DFT results

Within DFT-PBEsol, monoclinic ordered Hf₂.₅Ti₁.₅Ta₃ in Pm (same cell size and shape as Hf₅Ti₃Mo₆) is found to have a N(E) within ~0.4 eV of EF of 1.300 states/eV per atom.

Within mBEEF, trigonal K₂RuF₆ in P3̄m1 is found to have a total magnetic moment per atom of 0.22 Bohr magnetons per atom.